An In atom (bonded to 6 O; 3.73 Å from the defect) at interstitial H (charge -1; as H on metal; nearest metals In at 1.9 Å, In at 1.9 Å, In at 3.2 Å, In at 3.2 Å and In at 3.5 Å) in a-In-Zn-O (cation ratio In:Zn = 5:1) was studied in DFT-r2SCAN (remark: not checked against measurements; a learned potential made the glass; usually not the lowest form at this charge; includes a lasting rearrangement of the glass; without the cell's charged background, about 0.2 eV higher per unit of positive charge; with the core hole its sign may differ), where its initial-state In 1s binding energy relative to the average for indium in the defect-free film equals -0.16 eV and its defect-induced initial-state shift in the In 1s binding energy of the same atom equals -0.03 eV.
Within DFT-r2SCAN, an In atom (with a share of the trapped electrons; neighbours O at 2.22, 2.23, 2.23 and 2.33 Å; nearest metal In at 3.33 Å; 3.0 Å from the defect) at interstitial H (charge -1; as a hydroxyl; nearest metals In at 2.5 Å, In at 2.6 Å, In at 2.8 Å, In at 2.9 Å and In at 3.0 Å) in glassy In2O3 (remark: not checked against measurements; a learned potential made the glass; it may ionize in a larger cell; metals trap two of the electrons, and in HSE06 such forms are almost never as stable as charge +1; includes a lasting rearrangement of the glass; without the cell's charged background, about 0.2 eV higher per unit of positive charge; with the core hole its sign may differ) is found to have an initial-state In 1s binding energy relative to the average for indium in the defect-free film of 0.50 eV and a defect-induced initial-state shift in the In 1s binding energy of the same atom of 0.39 eV.
An In atom (bonded to 5 O; 3.64 Å from the defect) at interstitial H (charge +1; as a hydroxyl; nearest metals Zn at 2.3 Å, Zn at 2.4 Å, In at 2.5 Å, Zn at 2.5 Å and Zn at 2.6 Å) in a-In-Zn-O (cation ratio In:Zn = 1:2) was studied in DFT-r2SCAN (remark: not checked against measurements; a learned potential made the glass; without the cell's charged background, about 0.2 eV higher per unit of positive charge; with the core hole its sign may differ), where its initial-state In 1s binding energy relative to the average for indium in the defect-free film equals -0.20 eV and its defect-induced initial-state shift in the In 1s binding energy of the same atom equals -0.06 eV.